Simulation summary

compound	space group	case	functional	remark	result
InAl3As2SbP	No. 6	-	r2SCAN	-	m_h* (harmonic average over directions) 0.216 m_e
BaSnS2	No. 6	-	MN15-L	-	m_h* (harmonic average over directions) 0.369 m_e
Pb2Cd3STe4	No. 160	-	r2SCAN	doubtful: two programs disagree under PBEsol	m_h* (harmonic average over directions) 1.769 m_e
ordered Mo0.5W0.5Te2	No. 187	periodic 1/1 multilayer	LDA	doubtful	m_h* (harmonic average over directions) 1.159 m_e
Na2TeO4	I-42m	-	LDA	doubtful	m_h* (harmonic average over directions) 6.555 m_e
Sr2AlNbO6	I4/m	-	LDA	doubtful	m_h* (harmonic average over directions) 1.240 m_e
CdHg3S2Te2	No. 38	-	HSE06	doubtful: the gap is so narrow that the bands may be inverted	m_h* (harmonic average over directions) 0.075 m_e
SrO3	No. 41	-	r2SCAN	-	m_h* (harmonic average over directions) 2.105 m_e
Ba2Mg2Te3Se	No. 6	-	TASK	-	m_h* (harmonic average over directions) 0.430 m_e
FrCs2I2Br	Cm	-	r2SCAN	doubtful	m_h* (harmonic average over directions) 1.857 m_e
CdMg2Zn2STe4	No. 8	-	HSE12	-	m_h* (harmonic average over directions) 0.478 m_e; energy of mixing ΔE_mix (reference states: CdZn4STe4 and CdMg4STe4, both in space group Imm2) 7.868 meV per atom
dicalcium silicate	No. 55	-	vdW-DF3-opt1	-	m_h* (harmonic average over directions) 1.882 m_e
RbNa2OCl	No. 127	-	LDA (VWN)	doubtful	m_h* (harmonic average over directions) 1.313 m_e
CsNO2	Imm2	-	r2SCAN	doubtful	m_h* (harmonic average over directions) 2.978 m_e
Mg2Si2PSb3	C2	-	mBEEF	-	m_h* (harmonic average over directions) 0.263 m_e
Pb3SrNb2O9	No. 164	-	PBEsol	doubtful	m_h* (harmonic average over directions) 0.613 m_e
LaGa2Cu3O6	No. 12	-	r2SCAN	-	m_h* (harmonic average over directions) 2.096 m_e; Voigt–Reuss–Hill shear modulus 46.44 GPa; Hill Young's modulus E_H 125.6 GPa; maximum phonon frequency at Γ (simulation cell) 717.6 cm⁻¹; VRH Poisson's ratio 0.352; isotropic aggregate V_P 5.797 km/s
Cu2InGaO4	No. 58	-	TM	doubtful	m_h* (harmonic average over directions) 2.975 m_e
Al4PAs2Sb	No. 82	-	PBEsol	-	m_h* (harmonic average over directions) 0.247 m_e; Voigt–Reuss–Hill shear modulus 37.61 GPa; Hill Young's modulus E_H 95.67 GPa; elastic stiffness coefficient c11 104.4 GPa; elastic stiffness coefficient c12 52.65 GPa
ZnIn2S2Se2	No. 1	-	r²SCAN+SOC	-	m_h* (harmonic average over directions) 0.376 m_e
zinc germanium nitride	No. 166	-	HLE17	-	m_h* (harmonic average over directions) 0.749 m_e
CsPb2F5	No. 139	-	v2-sregTM	-	m_h* (harmonic average over directions) 0.887 m_e
Y5GaN6	No. 10	-	r2SCAN	-	m_h* (harmonic average over directions) 0.417 m_e
Ag2CaSnCl6	No. 146	-	HSE06	doubtful	m_h* (harmonic average over directions) 3.869 m_e